DFT results

When an In atom (bonded to 4 O; 3.99 Å from the defect) at an O vacancy (charge +2; the missing O was bonded to 3 In and 1 Ga; nearest metals In at 2.3 Å, Ga at 2.4 Å, In at 2.5 Å, In at 3.2 Å and Ga at 3.5 Å) in amorphous In-Ga oxide (In:Ga = 2:1) is calculated with r²SCAN (remark: not checked against measurements; a learned potential made the glass; without the cell's charged background, about 0.2 eV higher per unit of positive charge; with the core hole its sign may differ), the initial-state ΔBE(In 1s) vs. the In mean in the defect-free film is 0.04 eV and the initial-state In 1s core-level binding energy shift relative to the same atom in the defect-free structure is 0.09 eV.